Calculated properties

* monoclinic CoMnV4O12 in C2: Boltzmann equation in the hybrid HSE06 (remark: without scattering by spins) κL,max/κL,min (HSE06, 300 K) 1.94, phonon thermal conductivity κph at 300 K in the direction of poorest heat conduction, calculated with HSE06 1.84 W/mK, HSE06-BTE ⟨κl⟩ at 300 K 2.45 W/mK
* monoclinic Sr4BiO7 in P2_1: Boltzmann equation in the hybrid HSE06 (remark: without scattering by spins) κL,max/κL,min (HSE06, 300 K) 1.21, phonon thermal conductivity κph at 300 K in the direction of poorest heat conduction, calculated with HSE06 1.50 W/mK, HSE06-BTE ⟨κl⟩ at 300 K 1.67 W/mK
* monoclinic VOF2 in Cc: Boltzmann equation in the hybrid HSE06 (remark: without scattering by spins) κL,max/κL,min (HSE06, 300 K) 1.14, phonon thermal conductivity κph at 300 K in the direction of poorest heat conduction, calculated with HSE06 6.44 W/mK, HSE06-BTE ⟨κl⟩ at 300 K 7.05 W/mK
* tetragonal Sr2Sc2Ge2O in I4/mmm: Boltzmann equation in the hybrid HSE06 (remark: without scattering by electrons; metallic, and in good metals electrons carry most of the heat; the lattice part leaves out scattering by electrons, so may be too high) κL,max/κL,min (HSE06, 300 K) 3.33, phonon thermal conductivity κph at 300 K in the direction of poorest heat conduction, calculated with HSE06 2.58 W/mK, HSE06-BTE ⟨κl⟩ at 300 K 6.61 W/mK
* orthorhombic CaV4O10 in Pmm2: Boltzmann equation in the hybrid HSE06 (remark: without scattering by spins) κL,max/κL,min (HSE06, 300 K) 4.08, phonon thermal conductivity κph at 300 K in the direction of poorest heat conduction, calculated with HSE06 1.53 W/mK, HSE06-BTE ⟨κl⟩ at 300 K 3.89 W/mK
* Mn4Ta2O9 in P-3c1: Boltzmann equation in the hybrid HSE06 (remark: without scattering by spins) κL,max/κL,min (HSE06, 300 K) 1.17, phonon thermal conductivity κph at 300 K in the direction of poorest heat conduction, calculated with HSE06 3.52 W/mK, HSE06-BTE ⟨κl⟩ at 300 K 3.72 W/mK